Simulation summary

CsRb5Au2Br4 [C2/m] | HSE06 (remark: doubtful: it includes the strain energy of another functional's geometry) | ΔE_mix vs. Immm Rb₃AuBr₂ and Immm Cs₃AuBr₂: 2.239 meV atom⁻¹